Crystal; Symmetry; Case; Theory; Remark; Result
purple plague (AuAl2); Fm-3m, cubic; Nb_Au defect, 1 of 8 replaced; r2SCAN+rVV10; -; density of states within about 0.4 eV of the Fermi energy 0.290 states/eV per atom
SnGe6; R-3m, rhombohedral; Va_Ge (q = 0) defect (site 5 of 6), supercell of 42 atoms; r²SCAN; -; "avg. 1NN radial relaxation around the defect (+ outward, − inward) -0.263 angstrom; largest atomic shift in the host crystal 0.445 angstrom"
CaZn; Pm-3m, cubic; (110) surface, thickness t = 20.4 Å; rev-vdW-DF2; doubtful: it includes the strain energy of another functional's geometry; surface energy 0.78 J m-2
NaO3; Imm2, orthorhombic; (100) surface, thickness t = 9.3 Å; LDA; doubtful: the cells may differ in a second way, such as a distortion that only some of them made, so their differences needn't come from the stated change; workfunction 5.52 eV
Sc2GeN; P6_3/mmc, hexagonal; (11-20) surface, thickness t = 8.0 Å; PBEsol; -; surface energy 1.75 J m-2
Te6Se17IO6; P1, triclinic; -; HSE06; -; "calculated electronic gap between occupied and empty levels 0.683 eV; maximum spin magnetic moment on a single atom 0.305 μB"
Pb2AlTaO6; R-3, rhombohedral; Ge_Al defect, 1 of 4 replaced; HSE06; -; "calculated widest band gap in the vicinity of the Fermi level 3.705 eV; calculated electronic gap between occupied and empty levels 0.000 eV"
La6Co2Pd; -; (11-20) surface slab, approximately 14 Å in thickness, {10-10}-oriented in the parent hexagonal frame, yttrium in place of the outermost lanthanum; HSEsol; -; calculated band-gap energy 0.00 eV
Y3Rh3In2; P6_3/mcm, hexagonal; Ag_In defect, 1 of 8 replaced; HSE06; -; substitutional energy 0.94 eV
YCoSi; P4/nmm, tetragonal; (100) surface, thickness t = 9.8 Å; HSE06; -; calculated band-gap energy 0.00 eV
BaCo2S3; Cmcm, orthorhombic; As_S defect (4-fold site), 1 of 12 replaced; r2SCAN+rVV10; -; "density of states within about 0.4 eV of the Fermi energy 0.547 states/eV per atom; spin polarisation in the vicinity of the Fermi level -14.62 %; net spin magnetization integrated over the cell 12.84 μB; maximum spin magnetic moment on a single atom 1.405 μB"
ZrTaS2Te2; P3m1, trigonal; vanadium atom occupying a tantalum lattice site, 1 of 4 replaced; r2SCAN+D3(BJ); -; "density of states within about 0.4 eV of the Fermi energy 0.340 states/eV per atom; spin polarisation in the vicinity of the Fermi level 11.52 %; net spin magnetization integrated over the cell 3.053 μB; maximum spin magnetic moment on a single atom 2.205 μB"
Rh2NiInB; P4/mmm, tetragonal; -; TM; doubtful: the average over energy may be far from the value at the Fermi level itself, and can even change the other way; density of states within about 0.4 eV of the Fermi energy 0.390 states/eV per atom
YRh4NiGa2; P4/mmm, tetragonal; Y_Ga (q = 0) defect (8-fold site), 32-atom supercell, referenced to the pure elements; r2SCAN+rVV10; doubtful: it includes the strain energy of another functional's geometry; E_form 1.01 eV
MnFe2Co8Ni; Cmm2, orthorhombic; -; PBEsol+DMFT; -; "maximum dynamically screened moment of a d shell in the paramagnetic state 1.577 μB; largest instantaneous d-electron local moment 2.563 μB; quasi-particle mass in units of the bare band mass 2.255"
IrInO4; P21/c; (001) surface, 10.5 Å film; r²SCAN; -; surface energy 1.50 J m-2
CdZn5SeTe5; P3m1, trigonal; O_i (q = 0) defect, 48-atom supercell, referenced to the pure elements; BLYP; doubtful: it includes the strain energy of another functional's geometry; E_form -0.17 eV
HfGaAl; P4/nmm; -; LDA; -; "elastic stiffness constant C33 253.7 GPa; elastic stiffness constant C44 28.57 GPa; νH 0.308; longitudinal wave speed cL in a polycrystal 4.674 km/s; speed of sound (shear waves, polycrystal) 2.460 km/s; θD^el 320.8 K"
Cd5ZnS5Te; P3m1, trigonal; Ga_Cd defect (site 1 of 5), 1 of 20 replaced; PBEsol; doubtful: the moment doesn't fit the electron count, so bands are partly filled on this k-mesh; calculated electronic gap between occupied and empty levels 0.000 eV
Y3Ir2Pd; C2/m, monoclinic; Pt_Pd defect, 1 of 4 replaced; optB88-vdW; -; density of states within about 0.4 eV of the Fermi energy 0.455 states/eV per atom
Sc2SbBi; Pbcm, orthorhombic; -; HSE06; -; density of states within about 0.4 eV of the Fermi energy 0.175 states/eV per atom
CsCl-type CaPd; -; H_i (q = 0) defect, Ca-rich case, periodic cell with 32 atoms; PET-OMat-S (machine-learned potential); -; E_form -0.48 eV
SnMoO4; I41md; W substituting for Mo, 1 in 4; r²SCAN; "not the ground state; doubtful: the average over energy may be far from the value at the Fermi level itself, and can even change the other way"; density of states within about 0.4 eV of the Fermi energy 0.124 states/eV per atom
NaBaSr3Ta3O12; R-3m, rhombohedral; -; HSE06; -; mean atomic volume 13.6 Å³/atom
MgYSc4; P4/mmm, tetragonal; -; HSE06; -; density of states within about 0.2 eV of the Fermi energy 1.120 states/eV per atom
Co2CuAl3; P4/mmm, tetragonal; (101) surface, thickness t = 5.4 Å; PBEsol+SOC; -; workfunction 4.26 eV
Hf5AlSn2; C2/c; -; HSE06; -; density of states within about 0.4 eV of the Fermi energy 0.612 states/eV per atom
MoPtPd; Imm2, orthorhombic; -; PBEsol; -; formation energy -0.29 eV per atom
Sc2ZrN3; Immm, orthorhombic; (001) surface, thickness t = 9.5 Å; r²SCAN; -; "average nearest-neighbor distance 2.155 angstrom; vertical distance between the film's topmost and bottommost nuclei 7.770 angstrom; smallest interatomic separation 2.120 angstrom"
ScZrPtPd; F-43m, cubic; (110) surface, thickness t = 9.3 Å; r2SCAN+SOC; -; workfunction 3.66 eV
TiPt7; I4/mmm; (100) surface, 9.7 Å film; LDA; -; density of states within about 0.2 eV of the Fermi energy 0.890 states/eV per atom
CuAlSTe; I2_12_12_1, orthorhombic; Sn_Al defect, 1 of 8 replaced; vdW-DF-cx; doubtful: it includes the strain energy of another functional's geometry; substitutional energy 1.80 eV